Computed values

When In3Te2Se2 in C2/m is calculated with r2SCAN+rVV10, for the best-conducting or the mean polarisation, the threshold energy for interband transitions to give ε″ = 1 (most conductive or averaged polarisation) is 0.39 eV.
We ran r2SCAN's bands fitted to HSE06's (with spin-orbit coupling) on sulvanite-type Cu3NbTe4 and found that its Eg used (HSE06+SOC) is 1.46 eV.
When GdAgTe2 in P-421m is calculated with r2SCAN+rVV10, the shear modulus is 22 GPa and the Young's modulus E is 57 GPa.
When SrCuF4 in I4/mcm is calculated with HSE, the HSE06 BTE mean free path Λ50 at 50% thermal conductivity accumulation at 300 K is 27.6 nm and the four-phonon scattering fraction for heat-carrying phonons at 300 K (BTE, HSE06) is 13.0 %.
When Tb2Sn2O7 (terbium stannate) in Fd-3m is calculated with an optimally tuned hybrid (PBE-based) (remark: 4f levels left out), the excess of the minimum direct energy gap over Eg as predicted by the optimally tuned hybrid is 0.00 eV, the optimally tuned short-range exact-exchange fraction is 25.6 % and the Wannier spread Ω of the orbital used for tuning is 1.08 Å².
When La2Zr2O7 (lanthanum zirconate) in Fd-3m is calculated with HSE, the calculated lowest direct bandgap is 5.65 eV, the ρ_calc is 6.06 g cm⁻³ and the energy relative to competing phases is -54 meV per atom. Experiment gives it a density of 6 g/cm³ (pyrochlore, theoretical density from XRD lattice parameter, X-ray diffraction).
We ran r2SCAN+U on CoMnV4O12 in C2/m and found that its cell volume per atom is 11.2 Å³/atom.
We ran HSEsol, of the electrons alone, at long wavelengths on CdAlSbTe in R3m and found that its n_max − n_min is 0.040 and its n is 2.950.
When hexagonal ErGaO3 is calculated with r2SCANh (remark: without LO-TO splitting), the highest Γ-point phonon frequency is 738 1/cm.
When La2FeAlO6 in P21/c (temperature: 300) is calculated with Boltzmann equation in r2SCAN+U, the average frequency-normalised phonon broadening at 300 K at the r2SCAN+U level is 2.8 % and the coherence fraction κC/κL at 300 K (r2SCAN+U, BTE) is 14.39 %.
When ScO2 (scandium dioxide) in C2/m is calculated with r²SCAN, the r2SCAN-BTE phonon thermal conductivity at 300 K, maximised over all directions is 26.32 W/(m·K).
When calcium ferrite-type MgAl2O4 in Pnma is calculated with r²SCAN, the ΔHf is -3.16 eV atom⁻¹. In experiments on MgAl2O4 (Fd-3m), the formation enthalpy is -2299.1 kJ/mol (298.15 K, oxide melt solution calorimetry).